Simulation summary

monoclinic RbCeCr2O8 (C2/m, No. 12) by r2SCAN+U => electron effective mass 1.90 m_e
orthorhombic CaLaO(BO3) (Pnma, No. 62) by r2SCAN => electron effective mass 0.65 m_e
orthorhombic BaNb2Xe5F22 (Fmmm, No. 69) by r2SCAN => electron effective mass 1.70 m_e
tetragonal K3ReClF6 (P4/mbm, No. 127) by r2SCAN => electron effective mass 23.00 m_e